DFT results

BEEF-vdW run on monoclinic TiMo4Al (C2/m), +1.5% uniaxial strain along [001], other dimensions held finished: density of states within about 0.2 eV of the Fermi level = 0.844 states/eV per atom
r2SCAN run on monoclinic V5Se2S2 (C2/m), +3.6% biaxial strain in the (001) plane, other dimensions held finished: density of states within about 0.2 eV of the Fermi level = 0.722 states/eV per atom, energy relative to the unstrained cell = 31.78 meV/atom, mean in-plane stress, positive in tension = 8.365 GPa
r2SCAN run on tetragonal Os4FeGa5 (P4/mmm), +1.6% biaxial strain in the (110) plane, other dimensions held finished: density of states within about 0.2 eV of the Fermi level = 0.675 states/eV per atom, spin polarisation near the Fermi level = -15.01 %, largest spin moment on one atom = 2.352 μB
r2SCAN run on Nb2AlC MAX phase, +3.6% uniaxial strain along [11-20], other dimensions held finished: density of states within about 0.2 eV of the Fermi level = 0.392 states/eV per atom, energy relative to the unstrained cell = 17.50 meV/atom, uniaxial stress, positive in tension = 10.29 GPa
LDA+U+SOC run on tetragonal LaRu2AsP (I4mm) finished: density of states within about 0.2 eV of the Fermi level = 0.519 states/eV per atom
LDA run on hexagonal HfMnC (P-62m) finished: density of states within about 0.2 eV of the Fermi level = 0.512 states/eV per atom
r2SCAN run on tetragonal In4BiS3 (I4/mmm), at 3 GPa finished: density of states within about 0.2 eV of the Fermi level = 0.339 states/eV per atom
HISS run on cubic UCo4Pb (F-43m) finished: density of states within about 0.2 eV of the Fermi level = 0.478 states/eV per atom